r²SCAN molecular dynamics run on uncovered Pt(111) substrate, one impact of a neutral 6.8 eV Xe atom, incident angle 30° (0° = normal), undeflected path 0.68 Å from one Pt and 1.95 Å from a second, both in the top layer, sample at 0 K, depths referenced to the topmost host atom, negative outward (remark: one trajectory, not a mean) finished: kinetic energy of the projectile (at 1.3 fs) = 6.86 eV, kinetic energy of the projectile (at 24 fs) = 6.91 eV, kinetic energy of the projectile (at 44.4 fs) = 6.87 eV, kinetic energy of the projectile (at 65 fs) = 6.46 eV, kinetic energy of the projectile (at 87.3 fs) = 3.90 eV, kinetic energy of the projectile (at 98 fs) = 1.58 eV
r²SCAN molecular dynamics run on rearranged form of amorphous SiO2 with F, one impact of a neutral 25 eV Cl atom, θ = 0° from the surface normal, impact parameter b = 0.56 Å (F, depth 1.4 Å) and 0.92 Å (Si, depth 2.3 Å), T_slab = 0 K, depth = 0 at the topmost host atom, negative above (remark: one trajectory, not a mean; a learned potential made the glass) finished: kinetic energy of the projectile (at 39.7 fs) = 2.29 eV, kinetic energy of the projectile (at 60.7 fs) = 0.96 eV, kinetic energy of the projectile (at 102.2 fs) = 0.48 eV, kinetic energy of the projectile (at 140.7 fs) = 0.88 eV, kinetic energy of the projectile (at 176.7 fs) = 0.44 eV, kinetic energy of the projectile (at 218.7 fs) = 0.21 eV
r²SCAN molecular dynamics run on bare monoclinic HfO2(-111), one impact of a neutral 25 eV Ar atom, incident along the normal, aimed at a point 0.1 Å from the highest atom, which is O, on a line that passes 0.10 Å from O at the top and 1.82 Å from Hf 0.9 Å below the top, slab at 0 K, depths below the host's highest atom, negative above it (remark: one trajectory, not a mean) finished: kinetic energy of the projectile (at 1.2 fs) = 25.00 eV, kinetic energy of the projectile (at 7.1 fs) = 24.84 eV, kinetic energy of the projectile (at 13.1 fs) = 23.08 eV, kinetic energy of the projectile (at 19.7 fs) = 13.70 eV, kinetic energy of the projectile (at 21.3 fs) = 10.62 eV, kinetic energy of the projectile (at 35.2 fs) = 0.82 eV
r²SCAN molecular dynamics run on Si(100)-(2×1) with Cl-saturated dimers (1 Cl on each dimer Si), one impact of a neutral 15 eV Ar atom, incident along the normal, aimed at a point 0.1 Å from the highest Si atom, on a line that passes 0.75 Å from Cl 1.9 Å above the top and 0.10 Å from Si at the top, slab at 0 K, depths below the host's highest atom, negative above it (remark: one trajectory, not a mean) finished: kinetic energy of the projectile (at 58 fs) = 1.66 eV, kinetic energy of the projectile (at 99.9 fs) = 0.18 eV, kinetic energy of the projectile (at 183.9 fs) = 0.14 eV, kinetic energy of the projectile (at 267.9 fs) = 0.15 eV, kinetic energy of the projectile (at 351.9 fs) = 0.16 eV, kinetic energy of the projectile (at 435.9 fs) = 0.15 eV
r²SCAN molecular dynamics run on uncovered W(110) substrate, one impact of a neutral 15 eV Ar atom, arriving at 90° to the surface plane, directed at a point 0.1 Å from the highest tungsten atom, line of approach 0.10 Å from top W and 1.48 Å from W 2.1 Å down from the top, target at 0 K, depths beneath the host's outermost atom, negative toward the vacuum (remark: one trajectory, not a mean) finished: kinetic energy of the projectile (at 51 fs) = 7.29 eV, kinetic energy of the projectile (at 61.7 fs) = 7.96 eV, kinetic energy of the projectile (at 72.2 fs) = 8.11 eV
r²SCAN molecular dynamics run on uncovered Cu(111) substrate, one impact of a neutral 15 eV Ar atom, arriving at 90° to the surface plane, directed at a point 0.1 Å from the highest copper atom, line of approach 0.10 Å from top Cu and 1.36 Å from Cu 2.1 Å down from the top, target at 0 K, depths beneath the host's outermost atom, negative toward the vacuum (remark: one trajectory, not a mean) finished: kinetic energy of the projectile (at 79.2 fs) = 2.44 eV, kinetic energy of the projectile (at 98 fs) = 2.50 eV, kinetic energy of the projectile (at 116.7 fs) = 2.50 eV
r²SCAN molecular dynamics run on graphite (0001) substrate, one impact of a neutral 5 eV Ar atom, incident angle 45° (0° = normal), undeflected path 1.26 Å from one C and 0.43 Å from a second, both in the top layer, sample at 0 K, depths referenced to the topmost host atom, negative outward (remark: the total energy wasn't well conserved; one trajectory, not a mean) finished: kinetic energy of the projectile (at 1.3 fs) = 5.03 eV, kinetic energy of the projectile (at 15.6 fs) = 4.92 eV, kinetic energy of the projectile (at 28.6 fs) = 4.31 eV, kinetic energy of the projectile (at 44.2 fs) = 2.82 eV, kinetic energy of the projectile (at 62.4 fs) = 2.27 eV, kinetic energy of the projectile (at 80.6 fs) = 2.45 eV
r²SCAN molecular dynamics run on monolayer MoS₂, one impact of a neutral 25 eV Xe atom, incidence: normal, impact parameters: 1.44 Å and 1.89 Å (two first-layer S atoms), slab temperature: 0 K, depth origin: topmost host atom, positive downward (remark: one trajectory, not a mean) finished: kinetic energy of the projectile (at 65.5 fs) = 4.74 eV, kinetic energy of the projectile (at 108 fs) = 0.09 eV, kinetic energy of the projectile (at 184.4 fs) = 4.16 eV, kinetic energy of the projectile (at 205.6 fs) = 6.18 eV, kinetic energy of the projectile (at 226.4 fs) = 7.14 eV, kinetic energy of the projectile (at 265.9 fs) = 7.42 eV